Calculated properties

formula & space group & method & remark & energy of formation [eV/atom] & experimental value \\
\hline
Sr2NiGe & R3m & DFT (PBEsol) & - & -0.41 & - \\
CsScMnCl6 & P312 & DFT (LDA) & doubtful: it includes the strain energy of another functional's geometry & -1.98 & - \\
BaMoO4 & P21/m & r²SCAN+rVV10 & doubtful: it includes the strain energy of another functional's geometry & -2.76 & BaMoO4 (I41/a): formation enthalpy = -373.8 kcal/mol (298 K) \\
MnRh2Al3 & P4/mmm & TPSS & doubtful: it includes the strain energy of another functional's geometry & -0.80 & - \\
Mo2WB2 & P4/mbm & PET-MAD-S 1.6 (machine-learned potential) & - & -0.38 & - \\
RbK2NaBr4 & P2/m & DFT (LDA) & - & -1.91 & - \\
BaPt3Ni2 & P6/mmm & DFT (PBEsol) & - & -0.40 & - \\
Pb3Se2Te & C2/c & PET-MAD-S 1.6 (machine-learned potential) & - & -0.62 & - \\
Sr2IrSnN2 & Pmmm & DFT (PBEsol) & - & -0.54 & - \\
Sr2AuP & R3m & optB88-vdW & - & -0.98 & - \\
YCu3Ge & P4mm & hybrid DFT (HSE06) & - & -0.35 & - \\
HfScCu & I4mm & AM05+SOC & doubtful: it includes the strain energy of another functional's geometry & -0.08 & - \\
Ti6InGa & P-6m2 & DFT (r2SCAN) & - & -0.26 & - \\
Zr2SnS5Te & P1 & rVV10 & - & -1.13 & - \\
Y2AgAl7 & P-4m2 & DFT (r2SCAN) & - & -0.33 & - \\
CsRbMgSe2 & I-4m2 & PET-OMAD-S (machine-learned potential) & - & -0.83 & - \\
Ag2InAlS2Se2 & P1 & rev-vdW-DF2 & - & -0.59 & - \\
Cs3Au2I & Immm & DFT (LDA) & doubtful: it includes the strain energy of another functional's geometry & -0.62 & - \\
KAlS2 & I-42d & DFT (LDA) & - & -1.38 & - \\
Ba2MgTe2I2 & I4/mmm & DFT (r2SCAN) & - & -1.77 & - \\
Mg4Rh2SnGe & P-6m2 & LAK & doubtful: it includes the strain energy of another functional's geometry & -0.41 & - \\
Ag2ZnSiTe4 & I-42m & PET-OMat-S (machine-learned potential) & - & -0.17 & - \\
Sc2CuAl & P4/mmm & vdW-DF2 & - & -0.41 & - \\
BaSr3Cl4Br4 & I4mm & DFT (r2SCAN) & - & -2.71 & - \\